Simulation summary

Crystal	Space group	Case	measured	Method	Remark	Result
MnFe4	Fmmm	(001) surface, 9.9 Å film	-	r2SCAN	-	density of states within about 0.2 eV of the Fermi level 0.830 states/eV per atom; spin polarisation near the Fermi level -19.47 %; largest spin moment on one atom 2.923 μB
orthorhombic LiSrBi(100) surface	Pnma	8.1 Å film	-	PBEsol	-	ionization energy 3.69 eV
HfSnS2Te2	Cm	Sb substituting for Te (site 3 of 3), 1 in 12	-	HSE06	doubtful: it includes the strain energy of another functional's geometry	substitution energy 0.80 eV
tetragonal MnFeSi2	P4/mmm	ruthenium substituting for iron (Ru_{Fe}), 1 in 8	-	HSE06	-	substitution energy -1.50 eV
pyrite-type ZnO2(001) surface	-	4.9 Å film	-	HSE06	-	computed smallest direct gap 4.157 eV
Au2Zn2Al	-	(010) surface slab, about 14 Å thick (on the ordered crystal's own axes), with Ni for the outermost Au	-	WC	doubtful: the cells may differ in a second way, such as a distortion that only some of them made, so their differences needn't come from the stated change	work function 4.44 eV
tetragonal YSc4Ir5	P4/mmm	neutral scandium monovacancy (V_{Sc}) (14-fold site), 40-atom cell	-	r2SCAN	-	mean outward shift of the defect site's first shell of neighbours -0.037 Å; largest shift of a host atom 0.153 Å
rhombohedral LuLaO2(11-20) surface	R-3m	8.4 Å film	-	r²SCAN+D4	-	density of states within about 0.2 eV of the Fermi level 0.455 states/eV per atom
CaRuGa2	R-3m	-	-	PET-MAD-S 1.6 (machine-learned potential)	-	bulk modulus 73 GPa
C11b Cr2Al	-	copper substituting for chromium (Cu_{Cr}), 1 in 18	-	r2SCAN	-	density of states within about 0.4 eV of the Fermi level 0.667 states/eV per atom
monoclinic AgCrTiS4	P2/m	neutral titanium monovacancy (V_{Ti}), 28-atom cell, from the pure elements	-	WC	doubtful: it includes the strain energy of another functional's geometry	defect formation energy 5.85 eV
orthorhombic VCoNi2Si5(100) surface	Imm2	5.7 Å film	-	PET-OMat-S (machine-learned potential)	-	surface energy 1.69 J/m2
monoclinic Ta4MoS3Se7	Cm	iodine substituting for sulfur (I_{S}) (site 3 of 3), 1 in 9	-	r2SCAN	-	density of states within about 0.4 eV of the Fermi level 0.507 states/eV per atom
monoclinic Cd5ZnS5Se	Cm	arsenic substituting for sulfur (As_{S}) (site 1 of 5), 6.67% As	-	PBEsol	doubtful: the moment doesn't fit the electron count, so bands are partly filled on this k-mesh	net spin moment of the cell 0.512 μB; largest spin moment on one atom 0.123 μB
tetragonal MnPd14Au	P4/mmm	-	-	HSE12s	-	density of states within about 0.4 eV of the Fermi level 0.494 states/eV per atom; spin polarisation near the Fermi level -62.15 %; largest spin moment on one atom 4.566 μB
monoclinic Ag4AlInGa2S8	C2/m	-	-	r2SCAN	-	hole mass (harmonic mean over directions) 0.847 m_e; energy of mixing from Ag2InGaS4 and Ag2AlGaS4 in the P-3m1 structure 3.884 meV/atom
tetragonal In2Ga2BAs5(100) surface	I-4m2	4.0 Å film	-	r2SCAN	-	computed smallest direct gap 0.784 eV
tetragonal Pd2AuIn2(100) surface	P4/mbm	7.4 Å film	-	PBEsol	-	work function 4.52 eV
rhombohedral In5Bi	R32	neutral indium monovacancy (V_{In}) (next to 3 Bi and 9 In), 24-atom cell	-	PBEsol	-	mean outward shift of the defect site's first shell of neighbours -0.074 Å; largest shift of a host atom 0.250 Å
orthorhombic Sc4Ga3Si	Pmm2	indium substituting for silicon (In_{Si}), 1 in 4	-	r2SCAN	-	lattice constant a 3.846 Å; lattice constant b 4.059 Å; lattice constant c 10.16 Å; mean distance from the doped site to its 9 nearest neighbours 2.904 Å; change in volume per atom 1.941 %
monoclinic LaMn4Al8	C2/m	zinc substituting for aluminum (Zn_{Al}) (10-fold site), 1 in 16	-	LDA	not the ground state	density of states within about 0.4 eV of the Fermi level 0.658 states/eV per atom; spin polarisation near the Fermi level -37.39 %; net spin moment of the cell 20.51 μB; largest spin moment on one atom 2.836 μB
monoclinic Pd8As2P(100) surface	C2/m	6.7 Å film	-	HSE06	-	computed band gap 0.00 eV
scheelite-type BaMoO4(001) surface	-	9.5 Å film	bulk BaMoO4 (scheelite, I41/a): optical gap = 4.47 eV (powder, ball-milled 30 min at 850 rpm, crystallite size 27 nm, UV-Vis absorption)	HSE06	-	computed smallest direct gap 5.628 eV
tetragonal Mn2IrGa	P4/mmm	zinc substituting for gallium (Zn_{Ga}), 1 in 8	-	r2SCAN	not the ground state; doubtful: it relaxed to a cell whose proportions differ from the given one's by over 8%	density of states within about 0.4 eV of the Fermi level 0.479 states/eV per atom; spin polarisation near the Fermi level -24.22 %; net spin moment of the cell 64.44 μB; largest spin moment on one atom 3.904 μB